DFT results

| Compound | Space group | Functional | Magnetic moment [Bohr magnetons per atom] |
|---|---|---|---|
| Sr3CoRhO6 | C2/c | r2SCAN | 0.36 |